Sr₂CuN in Cmcm by DFT-r2SCAN -> mass per unit volume 4.54 g cm⁻³
LaCuF₆ in R3̄m by DFT-r2SCAN -> mass per unit volume 5.49 g cm⁻³
ZnGa₈ in I4/mmm by DFT-r2SCAN -> mass per unit volume 6.60 g cm⁻³
CsH in Cmcm by r²SCAN+rVV10 (remark: elastically unstable) -> mass per unit volume 3.94 g cm⁻³ [experimental value: CsH (rock salt, Fm-3m): density 3.41 g/cm³ (X-ray density)]
Ba2Zr2Si3O12 in P213 by DFT-r2SCAN -> mass per unit volume 4.42 g cm⁻³
KVCl₄ in I4̄ by r²SCAN+U+rVV10 -> mass per unit volume 2.31 g cm⁻³
FeRu4Al5 in P4/mmm by DFT-r2SCAN -> mass per unit volume 7.48 g cm⁻³
monoclinic brownmillerite Ca₂Co₂O₅ in P2/c by r²SCAN+U -> mass per unit volume 4.23 g cm⁻³
Ba₃AsN in P6₃/mmc by r²SCAN+rVV10 (remark: elastically unstable) -> mass per unit volume 5.58 g cm⁻³
cobalt(II) phosphide in P4̄m2 by DFT-r2SCAN -> mass per unit volume 7.05 g cm⁻³
NiPt₂ in Pnma by DFT-r2SCAN -> mass per unit volume 17.7 g cm⁻³
Ni₅AuZn₄ in P4/mmm by DFT-r2SCAN (remark: elastically unstable) -> mass per unit volume 10.4 g cm⁻³
MgCuZn₃ in Cmcm by DFT-r2SCAN (remark: elastically unstable) -> mass per unit volume 6.14 g cm⁻³
La2Zn3In in Fmmm by DFT-r2SCAN -> mass per unit volume 6.61 g cm⁻³
BaVMoO6 in C2 by r²SCAN+U -> mass per unit volume 4.81 g cm⁻³
ScMg₅ in P4/mmm by DFT-r2SCAN -> mass per unit volume 2.02 g cm⁻³